First-principles data

| Crystal | Space group | System | Theory | Formation energy per atom [eV atom⁻¹] | experiment |
|---|---|---|---|---|---|
| Rb2LiScCl6 | Fm-3m | - | r2SCAN | -2.4 | - |
| CsNiF5 | Immm | - | r²SCAN+rVV10 | -2.1 | - |
| YMgPb | I4/mmm | - | r2SCAN | -0.6 | - |
| V2O5 (vanadium pentoxide) | Imm2 | - | r2SCAN | -2.5 | V2O5 (Pmmn): formation enthalpy -373 kcal/mol (298 K) |
| RbSeO2F | Pna21 | without spin polarization | r2SCAN | -1.7 | - |
| monoclinic Sr2ScSbO6 | - | - | r2SCAN | -3.0 | - |
| Li3Ir | P6/mmm | - | r2SCAN | -0.1 | - |
| GaAsBr | R-3m | - | r²SCAN+rVV10 | -0.6 | - |
| TiGe2TeF6 | P1 | - | r²SCAN+rVV10 | -2.4 | - |
| Au2InPb3 | P-4m2 | - | r2SCAN | -0.1 | - |
| MgTaOs2 | Fm-3m | - | r2SCAN | -0.2 | - |
| ilmenite-type NaMgCl3 | - | - | PBEsol | -1.9 | - |